Pt<sub>7</sub>Cu (space group #225), Mg incorporated on the Cu sublattice, 1 in 4 by PET-OMat-S (machine-learned potential) => substitution energy -2.1 eV
cubic Laves phase TaCr<sub>2</sub>, Pt incorporated on the Ta sublattice, 1 in 8 by MACE-MPA-0 (machine-learned potential) => substitution energy -0.1 eV
ferroelectric LiTaO3 (space group R3c), Ca substituting for Li, 1 in 8 by AM05 (remark: doubtful: it includes the strain energy of another functional's geometry) => substitution energy -0.7 eV
α-zinc orthovanadate, Co incorporated on the Zn sublattice (site 1 of 2), 1 in 6 by hybrid DFT (HSE06) => substitution energy -0.3 eV
LaNiAl (space group #14), Ga incorporated on the Al sublattice, 1 in 8 by AM05 (remark: doubtful: it includes the strain energy of another functional's geometry) => substitution energy -0.3 eV
Sr<sub>2</sub>PbSnO<sub>6</sub> (space group #14), Sb incorporated on the Pb sublattice, 1 in 4 by PET-OMAD-S (machine-learned potential) => substitution energy -2.2 eV
Ga<sub>3</sub>Se<sub>2</sub>S (space group #156), P incorporated on the S sublattice (site 2 of 2), 1 in 6 by vdW-DF2 => substitution energy 1.5 eV
perovskite YGaO<sub>3</sub>, Cd incorporated on the Ga sublattice, 1 in 8 by DFT (r2SCAN) => substitution energy 4.6 eV
ScPdGa<sub>4</sub> (space group #11), Hg incorporated on the Ga sublattice (10-fold site), 1 in 16 by DFT (PBEsol) => substitution energy 0.4 eV
Au<sub>7</sub>In<sub>6</sub>Sn<sub>2</sub> (space group #146), Sb incorporated on the Sn sublattice (10-fold site), 1 in 4 by DFT (PBEsol) (remark: doubtful) => substitution energy 0.0 eV
La<sub>2</sub>Rh<sub>4</sub>ZnGa<sub>3</sub> (space group #115), Ni incorporated on the Zn sublattice, 1 in 4 by DFT (PBEsol) => substitution energy 0.8 eV
beta-molybdenum disilicide (space group #180), Mg incorporated on the Si sublattice, 1 in 18 by DFT-LDA (remark: doubtful: it includes the strain energy of another functional's geometry) => substitution energy 1.0 eV
SrCa<sub>3</sub>Mg (space group #221), Eu incorporated on the Sr sublattice, 1 in 6 by DFT (r2SCAN) (remark: doubtful: it includes the strain energy of another functional's geometry) => substitution energy -0.2 eV
strontium dialuminate (space group #15), Se incorporated on the Al sublattice (site 1 of 2), 1 in 8 by hybrid DFT (HSE06) => substitution energy 9.3 eV
HfZr3WC5 (space group R3m), Nb substituting for Hf, 1 in 4 by DFT (PBEsol) (remark: doubtful: the cells may differ in a second way, such as a distortion that only some of them made, so their differences needn't come from the stated change) => substitution energy 0.7 eV
FeSi-type PdAl, Na incorporated on the Pd sublattice, 1 in 16 by TM (remark: doubtful: it includes the strain energy of another functional's geometry) => substitution energy 3.1 eV